First-principles data

We ran r²SCAN+U shifted to the HSE06 gap on FeLi2F5 (C2/c) and found that its refractive index at 589 nm (at 14° from c) is 1.48, its refractive index at 589 nm (at 35° from a) is 1.52 and its refractive index at 589 nm (along b) is 1.53.

When MgPb4Se5 (R-3m) is calculated with r²SCAN+rVV10 shifted to the HSE06 gap, the refractive index at 589 nm (across c) is 4.78 and the refractive index at 589 nm (along c) is 5.13.

When RhNaSi2O6 (C2/c) is calculated with r²SCAN shifted to the HSE06 gap, the refractive index at 589 nm (at 10° from c) is 1.88, the refractive index at 589 nm (along b) is 1.89 and the refractive index at 589 nm (nearly perpendicular to the bc plane) is 1.89.

When Nb3Br8 (R-3m) is calculated with r²SCAN+rVV10 shifted to the HSE06 gap, the refractive index at 589 nm (across c) is 2.39 and the refractive index at 589 nm (along c) is 2.06.

When CoRaO3 (P63/mmc) is calculated with r²SCAN+U shifted to the HSE06 gap, the refractive index at 589 nm (across c) is 2.31 and the refractive index at 589 nm (along c) is 2.66.

When Sr2BaF6 (I4/mmm) is calculated with r²SCAN shifted to the HSE06 gap, the refractive index at 589 nm (across c) is 1.48 and the refractive index at 589 nm (along c) is 1.49.

When C22H28N2O2S2 (C2) is calculated with r²SCAN+rVV10 shifted to the HSE06 gap, the refractive index at 589 nm (at 29° from a) is 1.65, the refractive index at 589 nm (along b) is 1.74 and the refractive index at 589 nm (at 30° from c) is 1.84.

We ran r²SCAN+rVV10 shifted to the HSE06 gap on CaSn2N2 (R-3m) and found that its refractive index at 589 nm (across c) is 3.55 and its refractive index at 589 nm (along c) is 3.02.

We ran r²SCAN shifted to the HSE06 gap on NpNaO3 (Cc) and found that its refractive index at 589 nm (at 11° from c) is 2.11, its refractive index at 589 nm (along b) is 2.18 and its refractive index at 589 nm (at 46° from a) is 2.23.

We ran r²SCAN+U+rVV10 shifted to the HSE06 gap on MoO2 (R3m) and found that its refractive index at 589 nm (across c) is 4.00 and its refractive index at 589 nm (along c) is 2.31.

We ran r²SCAN+rVV10 shifted to the HSE06 gap on C10H10Br2Cl6N2Sn (P21/c) and found that its refractive index at 589 nm (at 9° from c) is 1.79, its refractive index at 589 nm (along b) is 1.85 and its refractive index at 589 nm (nearly perpendicular to the bc plane) is 1.86.

We ran r²SCAN shifted to the HSE06 gap on MgTe6O13 (R-3) and found that its refractive index at 589 nm (across c) is 2.27 and its refractive index at 589 nm (along c) is 2.17.

We ran r²SCAN+U shifted to the HSE06 gap on NiMg2O4 (Imma) and found that its refractive index at 589 nm (along a) is 2.62, its refractive index at 589 nm (along b) is 2.31 and its refractive index at 589 nm (along c) is 2.51.

When RaPb3O4 (P-62c) is calculated with r²SCAN shifted to the HSE06 gap, the refractive index at 589 nm (across c) is 2.36 and the refractive index at 589 nm (along c) is 2.38.

We ran r²SCAN shifted to the HSE06 gap on PaCrPtO6 (P-31c) and found that its refractive index at 589 nm (across c) is 2.60 and its refractive index at 589 nm (along c) is 2.44.

We ran r²SCAN+rVV10 shifted to the HSE06 gap on FeSbO2At (P21/m) and found that its refractive index at 589 nm (along b) is 2.24, its refractive index at 589 nm (at 37° from a) is 2.50 and its refractive index at 589 nm (at 47° from c) is 3.09.